At the LAK on r2SCAN geometries level, an H atom (neighbours Zn at 1.78 Å (which has 4 O); nearest O at 2.42 and 2.59 Å) with the most spin in its sphere at interstitial H (charge 0; as H on metal; nearest metals Zn at 1.8 Å, Zn at 2.7 Å, Ga at 3.0 Å, Ga at 3.3 Å and Ga at 3.3 Å) in amorphous InGaZnO4 (remark: a learned potential made the glass; this form is never the stable one in HSE06) shows a l = 0 component of the spin population in the atom's PAW augmentation sphere of 0.290 electrons.